{"compound": "rhombohedral Zr3Ti3Ir2", "space_group": "R32, #155", "method": "rSCAN", "remark": "doubtful: it includes the strain energy of another functional's geometry", "energy of mixing from Ti3Ir and Zr3Ir in the Pm-3n structure [meV/atom]": 34.66}